First-principles data

[r2SCAN+U+rVV10] Cu2OF2 [C2/c]: formation energy from the elements = -1.5 eV per atom
[r2SCAN+rVV10] K2HgSn [Cmcm]: formation energy from the elements = -0.3 eV per atom
[r2SCAN] Ga2Mg [Immm], ISPIN = 1: formation energy from the elements = 0.0 eV per atom [experimental value: Ga2Mg (phase not stated): formation enthalpy -27.72 kJ/mol (derived from measured fusion and liquid mixing enthalpies, fusion and mixing calorimetry)]
[r2SCAN] AlGaAg2O4 [Pbcn]: formation energy from the elements = -1.8 eV per atom
[r2SCAN] Mn8LiN12 [P-6m2]: formation energy from the elements = -0.1 eV per atom
[r2SCAN+U] CuBiO3 [Fd-3m]: formation energy from the elements = -0.6 eV per atom
[r2SCAN+rVV10] Sn3GaAs5 [P1]: formation energy from the elements = -0.1 eV per atom
[r2SCAN] Mo2Ti2ZrN5 [C2/m]: formation energy from the elements = -1.3 eV per atom
[r2SCAN] Rh7Y4Ge6 [C2/m]: formation energy from the elements = -0.9 eV per atom
[r2SCAN] Sn2AuNb [R-3m]: formation energy from the elements = 0.1 eV per atom
[r2SCAN+rVV10] V3AlBi [R3m]: formation energy from the elements = -0.2 eV per atom
[r2SCAN] TaTi2N2 [I4/mmm]: formation energy from the elements = -1.5 eV per atom
[r2SCAN+rVV10] ordered GaSe0.5S0.5 [R3m]: formation energy from the elements = -0.7 eV per atom
[r2SCAN+U] Li2Mn2(SO4)3 [Pbcn]: formation energy from the elements = -1.9 eV per atom
[r2SCAN] Ru2RhO6 [Cmmm]: formation energy from the elements = -1.1 eV per atom
[r2SCAN+rVV10] Hf3Te5 [P-1]: formation energy from the elements = -0.9 eV per atom